{"compound": "Ga2CuIr2MnV2", "space_group": "P-4m2, #115", "method": "r²SCAN", "magnitude of the Mn quadrupole coupling constant [MHz]": 0.948, "maximum manganese nuclear quadrupole resonance (NQR) frequency [MHz]": 0.284, "main component Vzz of the EFG tensor at Cu [×10²¹ V/m²]": -0.62, "quadrupole asymmetry parameter for copper": 0.00, "magnitude of the Cu quadrupole coupling constant [MHz]": 3.31, "maximum copper nuclear quadrupole resonance (NQR) frequency [MHz]": 1.65}
{"compound": "C14H12BrNO4", "space_group": "C2, #5", "method": "r2SCAN+rVV10", "magnitude of the Br quadrupole coupling constant [MHz]": 538, "maximum bromine nuclear quadrupole resonance (NQR) frequency [MHz]": 269}